First-principles data

Crystal, Space group, Case, Theory, Remark, Result, lab value
Ba3ZnO, Pm-3m, on the lattice of Ca3ZnO, PBEsol, -, lowest optical phonon at the zone centre (negative if imaginary) -92.13 cm⁻¹, -
CsCo2P2, I4/mmm, -0.8% uniaxial strain along [001], GAM, -, "density of states within about 0.2 eV of the Fermi level 0.657 states/eV per atom; energy relative to the unstrained cell 0.299 meV/atom; uniaxial stress, positive in tension -0.562 GPa", -
orthorhombic Mo, Fddd, -, LDA (VWN), -, density of states within about 0.2 eV of the Fermi level 0.752 states/eV per atom; mean Fermi velocity 5.082 10⁵ m/s, -
tetragonal BiMgBaH, P4/nmm, -, SevenNet-l3i5 (machine-learned potential), without LO-TO splitting, top optical phonon 773 cm⁻¹, -
magnesite (MgCO3), -, +1.5% biaxial strain in the (0001) plane, WC, -, "hole mass (harmonic mean over directions) 3.123 m_e; energy relative to the unstrained cell 3.544 meV/atom; mean in-plane stress, positive in tension 3.963 GPa", -
CdBi2PbO6, R3, -, LDA, -, mean electron mass 2.06 electron masses, -
rhombohedral CaBaS2, R-3m, +1.6% biaxial strain in the (0001) plane, PBEsol, -, "energy relative to the unstrained cell 3.425 meV/atom; mean in-plane stress, positive in tension 1.326 GPa", -
monoclinic RuPSe, P2_1/c, -, PET-OMat-S (machine-learned potential), -, volume 16.6 Å³ per atom, -
orthorhombic RhMn, Pmma, -, SevenNet-l3i5 (machine-learned potential), not the ground state, lowest optical phonon at the zone centre (negative if imaginary) 40.60 cm⁻¹, -
W3MoSe4Te4, Pmm2, -, LDA, -, hole mass (harmonic mean over directions) 1.276 m_e, -
tetragonal AuRu2Y3, P4/mmm, -1.5% uniaxial strain along [100], r2SCAN, -, lattice constant c 10.61 Å; density 8.960 g/cm³; mean distance to the nearest neighbour 2.948 Å; shortest distance from Y to its first shell of neighbours 2.903 Å; longest distance from Y to its first shell of neighbours 3.436 Å; mean transverse strain 0.471 %, -
tetragonal Cu2W, I4/mmm, -, BEEF-vdW, without LO-TO splitting, top optical phonon 224 cm⁻¹, -
MoMn2Al, Fm-3m, -1.5% biaxial strain in the (001) plane, r2SCAN, doubtful, lowest optical phonon at the zone centre (negative if imaginary) 171.4 cm⁻¹, -
RbK3Na4S4, I4mm, +1.8% shear strain between [100] and [001], PBEsol, -, lowest optical phonon at the zone centre (negative if imaginary) 68.95 cm⁻¹; mean electronic relative permittivity 3.618; long-wavelength refractive index (mean over directions) 1.902, -
TiRh4Zn2Mg, P4/mmm, -, r²SCAN+D3(BJ), -, volume 13.6 Å³ per atom, -
orthorhombic W7Cr2V3, Immm, -, r2SCAN, -, lowest optical phonon at the zone centre (negative if imaginary) 123.8 cm⁻¹, -
GaAsO4, Cmmm, -, RPA@r²SCAN, -, energy of formation -1.73 eV per atom, GaAsO4 (P3121): formation enthalpy -240.6 kcal/mol (298 K)
orthorhombic PtK2P2, Cmcm, -, PBEsol, -, energy of formation -0.53 eV per atom, -
rhombohedral B4PAs2Sb, R3m, +0.5% biaxial strain in the (11-20) plane, r²SCANh, -, "calculated smallest direct gap 2.391 eV; energy relative to the unstrained cell 0.786 meV/atom; mean in-plane stress, positive in tension 1.764 GPa", -
tetragonal ZnMgNa2As2, P-4m2, -, HSE06, -, volume 21.8 Å³ per atom, -
monoclinic Mg3BeSeTeS2, Cm, +1.6% uniaxial strain along [010], HSE06, -, calculated smallest direct gap 3.497 eV, -
orthorhombic SnMg2O4, Imma, -, HSE06, -, energy of formation -2.26 eV per atom, -
rhombohedral ZnHg3PbS5, R3m, -, r²SCAN+rVV10, -, mean electron mass 0.09 electron masses, -
B2 AlIr, Pm-3m, +1.5% biaxial strain in the (110) plane, HSE06, doubtful, mean Fermi velocity 4.457 10⁵ m/s, -